First-principles data

GGA-PBEsol run on (100) tetragonal AuCu₂Zn surface [I4/mmm], 7.5 Å thick film finished: computed E_gap = 0.0 eV
r²SCAN run on monoclinic Nb₂MoCrN₄ [Pm], neutral V_N (next to 3 Cr and 3 Nb), simulation box of 32 atoms finished: average outward displacement of the defect's nearest neighbors = 0.021 Å, largest host-atom relaxation distance = 0.079 Å
HISS run on (100) tetragonal CdHg₂Te₃ surface [I4̄m2], 9.2 Å thick film (remark: doubtful: it includes the strain energy of another functional's geometry) finished: surface energy γ = 0.2 J m-2
N12 run on inverse spinel nickel gallium oxide [Imma], F_O (next to 3 Ga and 1 Ni), substitution level 1/16 (remark: not the ground state; doubtful: it includes the strain energy of another functional's geometry) finished: substitution energy E_sub = 0.5 eV
HSEsol run on trigonal SnP₂O₆F₂ [P3̄], two-dimensional crystal, 1L finished: computed E_gap = 6.7 eV
rVV10 run on CoTe [P4/nmm], sheet, 4 layers finished: cleavage energy = 0.6 J m-2
r2SCAN+SOC run on RuPb2 [P4/mmm] finished: mean atomic volume = 24 Å3/atom
HSE run on layered LiCrO2 [R-3m], N substituting for O, 1 in 14 (remark: not the ground state; doubtful) finished: computed largest Eg near the Fermi energy = 2.162 eV
r²SCAN run on 2H-WTe2 [P63/mmc], Pt substituting for W, 1 in 8 (remark: doubtful: it includes the strain energy of another functional's geometry) finished: substitution energy E_sub = 1.2 eV
SCAN+rVV10 run on monoclinic Zr₆MoWN₁₂ [Cm] (remark: doubtful: it includes the strain energy of another functional's geometry) finished: energy of mixing ΔE_mix (reference states: Zr₃WN₆ and Zr₃MoN₆, both in space group Cmc21) = 0.060 meV atom⁻¹
LAK run on SrMg2H6 [P-31m] (remark: doubtful: it includes the strain energy of another functional's geometry) finished: formation energy per atom = -0.4 eV atom⁻¹
GGA-PBEsol run on HfPtS3Se, P substituting for Se in a sheet, 25% P finished: net spin magnetic moment per cell = 1 Bohr magnetons, largest on-site spin moment = 0.351 Bohr magnetons
r²SCAN run on trigonal Zr₆PdBi₂ [P31m], neutral V_Zr (14-fold site), simulation box of 27 atoms finished: largest host-atom relaxation distance = 0.194 Å
r2SCAN+SOC run on LaZrTe3 [C2/m], neutral Te vacancy (3-fold site), 30-atom cell, from the pure elements (remark: doubtful: it includes the strain energy of another functional's geometry) finished: formation energy = 3.7 eV
r2SCAN+SOC run on hexagonal Zr₂Ru₁₂Si₇ [P6̄], Na_Zr (18-fold site), substitution level 1/4 (remark: doubtful: it includes the strain energy of another functional's geometry) finished: substitution energy E_sub = 3.2 eV
r²SCAN run on monoclinic MgCu₂SiSSe₃ [Cm], Te_S, substitution level 1/4 finished: computed largest Eg near the Fermi energy = 1.226 eV, computed E_gap (HOMO-LUMO) = 1.226 eV